Computed values

According to transition-state theory on r2SCAN+rVV10, the reaction O-H* + Hf(NMe2)4 → O-Hf(NMe2)3* + HNMe2 (Hf(NMe2)4 = tetrakis(dimethylamido)hafnium) at a full inhibitor layer of benzoic acid (bound by PhCOOH + OH* → C7H5O2* + H2O; 5.0 per nm²) on amorphous HfO2 with 6.7 OH per nm² (1.19 nm² cell, gas at 10 Pa) (remark: not checked against measurements; from a constrained structure, not a true saddle; one patch of a glass that a learned potential made; the final products' energy is unknown; with estimated vibrations) has a lg(r$_{net}$ / s⁻¹) per site, competing pathways excluded, T = 150 °C of -101.8, a lg(r$_{net}$ / s⁻¹) per site, competing pathways excluded, T = 250 °C of -83.4 and a lg(r$_{net}$ / s⁻¹) per site, competing pathways excluded, T = 350 °C of -70.8.
At the transition-state theory on optB88-vdW//r2SCAN+rVV10 level, the reaction RuCpEt(CO)2 → Ru(C5H5)(CO)2* + Et* (RuCpEt(CO)2 = dicarbonyl(cyclopentadienyl)(ethyl)ruthenium) at a full inhibitor layer of aniline (bound by aniline → C6H6N* + ½ H2; 4.5 per nm²), less one molecule per cell, on clean TiN (100) facet (A = 1.78 nm², P = 10 Pa) (remark: not checked against measurements; the product can fall back, so it assumes a further step that takes 1 s; with estimated vibrations) shows a lg(r$_{net}$ / s⁻¹) per site, competing pathways excluded, T = 150 °C of -14.7, a lg(r$_{net}$ / s⁻¹) per site, competing pathways excluded, T = 250 °C of -14.7 and a lg(r$_{net}$ / s⁻¹) per site, competing pathways excluded, T = 350 °C of -14.7.
According to transition-state theory on r2SCAN+rVV10, the reaction Ru(tmm)(CO)3 → Ru(tmm)(CO)2* + CO* (Ru(tmm)(CO)3 = tricarbonyl(trimethylenemethane)ruthenium) at a full inhibitor layer of benzoic acid (bound by PhCOOH → C7H5O2* + ½ H2; 1.9 per nm²), less one molecule per cell, on clean ruthenium (0001) surface (A = 1.57 nm², P = 10 Pa) (remark: not checked against measurements; from a constrained structure, not a true saddle; the product can fall back, so it assumes a further step that takes 1 s; with estimated vibrations) has a lg(r$_{net}$ / s⁻¹) per site, competing pathways excluded, T = 150 °C of 1.2, a lg(r$_{net}$ / s⁻¹) per site, competing pathways excluded, T = 250 °C of 1.0 and a lg(r$_{net}$ / s⁻¹) per site, competing pathways excluded, T = 350 °C of 0.8.
At the transition-state theory on ωB97M-V//r2SCAN+rVV10 level, the reaction Mo(PhEt)2 → Mo(PhEt)* + PhEt (Mo(PhEt)2 = bis(ethylbenzene)molybdenum) on methylated amorphous SiO$_2$ with 2.8 Si-CH$_3$/nm² and 1.4 OH/nm² (model of SiOCH) (A = 1.45 nm², P = 10 Pa) (remark: r2SCAN+rVV10 missed its lab check on sticking probabilities; a higher saddle may lie on the way; a lower path may exist; an approximate top, which may be no true saddle; one patch of a glass that a learned potential made; the saddle covers only part of the step; the saddle may be that of another motion; the slab may have a lower form) shows a lg(r$_{net}$ / s⁻¹) per site, competing pathways excluded, T = 150 °C of -21.2, a lg(r$_{net}$ / s⁻¹) per site, competing pathways excluded, T = 250 °C of -16.4, a lg(r$_{net}$ / s⁻¹) per site, competing pathways excluded, T = 350 °C of -13.3 and a lg(r$_{net}$ / s⁻¹) per site, competing pathways excluded, T = 450 °C of -11.3.
According to transition-state theory on r2SCAN+rVV10, the reaction [C6H6N]* + MoO2Cl2 → Cl* + [C6H6N]MoO2Cl at a full inhibitor layer of aniline (bound by aniline → C6H6N* + ½ H2; 3.5 per nm²) on W(110), with half a layer of O in threefold hollows (2×1) (1.70 nm² cell, gas at 10 Pa) (remark: not checked against measurements; an unconfirmed saddle; with estimated vibrations) has a lg(r$_{net}$ / s⁻¹) per site, competing pathways excluded, T = 250 °C of -11.8, a lg(r$_{net}$ / s⁻¹) per site, competing pathways excluded, T = 400 °C of -9.4 and a lg(r$_{net}$ / s⁻¹) per site, competing pathways excluded, T = 550 °C of -7.8.
At the transition-state theory on rev-vdW-DF2//r2SCAN+rVV10 level, the reaction O-H* + InMe3 → O-InMe2* + CH4 (InMe3 = trimethylindium) at a full inhibitor layer of aniline (bound by aniline + OH* → C6H6N* + H2O; 4.5 per nm²), less one molecule per cell, on amorphous Al$_2$O$_3$ surface with an OH density of 7.2 nm⁻² (A = 1.11 nm², P = 10 Pa) (remark: not checked against measurements; one patch of a glass that a learned potential made; the slab has a lower form; with estimated vibrations) shows a lg(r$_{net}$ / s⁻¹) per site, competing pathways excluded, T = 150 °C of -8.0, a lg(r$_{net}$ / s⁻¹) per site, competing pathways excluded, T = 250 °C of -7.1 and a lg(r$_{net}$ / s⁻¹) per site, competing pathways excluded, T = 350 °C of -6.5.
According to transition-state theory on optB88-vdW//r2SCAN+rVV10, the reaction [C2H4S2]H* + HfCl4 → [C2H4S2]HfCl3* + HCl at a full inhibitor layer of 1,2-ethanedithiol (bound by ethanedithiol → C2H5S2* + ½ H2; 6.1 per nm²), less one molecule per cell, on clean copper (111) surface (A = 1.48 nm², P = 10 Pa) (remark: not checked against measurements; from a constrained structure, not a true saddle; the products lie above the transition state; the reference layer relaxed to a lower form; the separated products may be too high; with estimated vibrations) has a lg(r$_{net}$ / s⁻¹) per site, competing pathways excluded, T = 150 °C of -1.4, a lg(r$_{net}$ / s⁻¹) per site, competing pathways excluded, T = 250 °C of 0.6 and a lg(r$_{net}$ / s⁻¹) per site, competing pathways excluded, T = 350 °C of 0.8.